Computed values

compound  space group  system  method  remark  result
orthorhombic magnesium orthosilicate (Mg<sub>2</sub>SiO<sub>4</sub>)  No. 36  Mg-site Cd (Cd<sub>Mg</sub>) (4-fold site), substituted fraction x = 1/20  hybrid DFT (HSE06)  doubtful: two programs disagree under PBEsol  substitution energy 4.12 eV
monoclinic Hf<sub>5</sub>TaW<sub>2</sub>C<sub>8</sub>  No. 10  -  DFT (r2SCAN)  -  volume 11.7 Å³ per atom
LaOsGe3  I4mm  Sn substituting for Ge (6-fold site), 6.67% Sn  DFT (r2SCAN)  -  density of states within about 0.4 eV of the Fermi level 0.360 states/eV per atom
tetragonal InAl<sub>2</sub>P<sub>2</sub>As  No. 119  (100) slab, d<sub>slab</sub> = 8.0 Å  DFT (LDA)  doubtful: it includes the strain energy of another functional's geometry  surface energy 0.91 J/m²
cubic NbV<sub>2</sub>  No. 227  Nb-site W (W<sub>Nb</sub>), substituted fraction x = 1/8  MS-B86bl  -  density of states within about 0.4 eV of the Fermi level 1.184 states/eV per atom
Zr2Ti4TaMoGe4  #107  -  PET-MAD-S 1.6 (machine-learned potential)  -  formation energy -0.57 eV per atom
trigonal Ba<sub>3</sub>Mn<sub>2</sub>WO<sub>9</sub>  No. 164  neutral missing O atom (V<sub>O</sub>) (next to 1 Mn and 1 W), 30 atoms per supercell  DFT-PBEsol  doubtful: the moment doesn't fit the electron count, so bands are partly filled on this k-mesh  net spin moment of the cell 15.19 μB; largest spin moment on one atom 3.467 μB
hexagonal Ba<sub>3</sub>LaRu<sub>2</sub>O<sub>9</sub>  No. 194  neutral missing Ru atom (V<sub>Ru</sub>), 30 atoms per supercell  DFT (r2SCAN)  -  net spin moment of the cell 4 μB; largest spin moment on one atom 1.137 μB
cubic CuMn<sub>5</sub>S<sub>8</sub>  No. 216  neutral Cu self-interstitial (Cu<sub>i</sub>), 28 atoms per supercell  PBEsol+DMFT  -  largest lasting moment of a d shell in the paramagnet 3.589 μB; largest instantaneous moment of a d shell 3.768 μB
monoclinic Cs<sub>2</sub>RbCr<sub>3</sub>Se<sub>6</sub>  No. 8  -  DFT-PBEsol  -  bulk modulus 48 GPa
SrPbZn2O2S2  #156  -  hybrid DFT (HSE06)  -  calculated smallest direct gap 3.389 eV
rock-salt strontium sulfide  No. 225  neutral H interstitial (H<sub>i</sub>), 32 atoms per supercell  PBEsol+D3(BJ)  -  net spin moment of the cell 1 μB; largest spin moment on one atom 0.203 μB
tetragonal MgHf<sub>4</sub>N<sub>5</sub>  No. 87  -  DFT (r2SCAN)  -  formation energy -1.83 eV per atom
TiNb4C4  I4/m  (001) surface, 8.9 Å film  DFT (LDA)  -  work function 4.11 eV
K2PdS2  -  (100) film, about 9 Å thick, with Na for the outermost K  optPBE-vdW  -  density of states within about 0.2 eV of the Fermi level 0.187 states/eV per atom
Fe2Co2PtNi3  Pmm2  neutral Co vacancy (next to 2 Co, 4 Fe, 4 Ni and 2 Pt), 32-atom cell, from the pure elements  r2SCAN+rVV10  -  formation energy 1.85 eV
rhombohedral FeRh<sub>4</sub>Si<sub>2</sub>  No. 166  (0001) slab, d<sub>slab</sub> = 13.3 Å  DFT-PBEsol  -  density of states within about 0.2 eV of the Fermi level 0.669 states/eV per atom; spin polarisation near the Fermi level -31.76 %; largest spin moment on one atom 3.080 μB
orthorhombic Nb<sub>5</sub>Te  No. 65  -  PET-OMat-S (machine-learned potential)  -  bulk modulus 157 GPa
monoclinic zirconium triselenide (ZrSe<sub>3</sub>)  No. 11  isolated sheet, thickness of 2 layers  DFT (LDA)  -  electron affinity 5.12 eV
MnP-type vanadium monosulfide  -  (110) slab, d<sub>slab</sub> = 6.9 Å  vdW-DF-cx  doubtful: it includes the strain energy of another functional's geometry  surface energy 1.72 J/m²
BaZnGe3  I4mm  -  BEEF-vdW  -  density of states within about 0.4 eV of the Fermi level 0.324 states/eV per atom
Ni3In  P63/mmc  (10-10) surface, 13.7 Å film  DFT-PBEsol  -  density of states within about 0.2 eV of the Fermi level 1.090 states/eV per atom; spin polarisation near the Fermi level -39.48 %; largest spin moment on one atom 0.373 μB
tetragonal Hf<sub>2</sub>CrRh  No. 123  (110) slab, d<sub>slab</sub> = 9.0 Å  hybrid DFT (HSE06)  -  calculated band gap 0.00 eV
tetragonal Mg<sub>14</sub>AgIn  No. 123  neutral N interstitial (N<sub>i</sub>), pure-element reservoirs, 32-atom supercell  WC  doubtful: it includes the strain energy of another functional's geometry  formation energy -1.97 eV